According to r²SCAN+SOC, YPb3 (Pm-3m) has a Voigt-Reuss-Hill Poisson ratio ν_VRH of 0.396, a longitudinal sound speed in the polycrystalline material of 2.624 km s⁻¹, a transverse elastic wave velocity in the polycrystal of 1.091 km s⁻¹ and a Debye temperature from elastic wave velocities of 120.0 K. According to WC, In2AlP2As (P3m1) (on the lattice of Ga2AlP2As) has a harmonic average of the effective mass of holes over crystal directions of 0.209 m_0.